DFT results

HSE06+BSE gives 3R-CuAlO2 (+1% strain applied along the [0001] axis) a ground-state direct-exciton binding energy of 0.655 eV, a photon energy of the first optically allowed exciton resonance of 3.598 eV and a n_BSE(589 nm) of 2.468.
r2SCAN+D3(BJ) gives rhombohedral MgTl2O2 (space group R-3m, #166) an electron effective mass m* of 0.33 m₀.
DFT (PBEsol) predicts that Ir3PtAl4 (space group P4/mmm) has a DOS within ~0.2 eV of EF of 0.193 states/eV per atom, a G_Hill of 100.5 GPa, a VRH-averaged elastic modulus E of 263.3 GPa, an elastic constant C11 of 413.5 GPa, an elastic constant C12 of 115.7 GPa and an elastic constant C13 of 193.0 GPa.
r2SCAN meta-GGA gives orthorhombic Cu2CdGeS2Se2 (space group Fmm2, #42) an electron effective mass m* of 0.10 m₀.
TPSS predicts that tetragonal InGe (space group P4/mmm, #123) has a formation energy of 0.14 eV per atom.
HLE16 predicts that Be3Zn5S7Se (space group P3m1) has a calculated Eg (direct) of 3.324 eV.
PET-OMAD-S (machine-learned potential) gives tetragonal Ag2AlBSe4 (space group I-4, #82) a G_Hill of 17.16 GPa, a VRH-averaged elastic modulus E of 47.55 GPa, an elastic constant C11 of 92.10 GPa, an elastic constant C12 of 61.85 GPa, an elastic constant C13 of 58.04 GPa and an elastic constant C33 of 82.64 GPa.
r2SCAN meta-GGA predicts that rhombohedral ordered Mg0.2Zn0.8Se (space group R3m, #160) has an electron effective mass m* of 0.14 m₀.